With DFT-PBEsol, we obtain for CaPbS2 (R-3m) a total (electronic + ionic) dielectric constant of 26.3.
With PET-MAD-S 1.6 (machine-learned potential), we obtain for rhombohedral PdAu2Cu3Sn6 (R3) a ΔHf of -0.12 eV per atom.
With DFT-PBE, we obtain for an ultrathin sheet of trigonal NbSSe (P3m1) (1 layer) (remark: doubtful) an E_vac − EF of 4.84 eV.
Calculations on a sheet of 1T-TiSe2 (P-3m1) (1 layer) with optB88-vdW yield an E_vac − EF of 5.61 eV.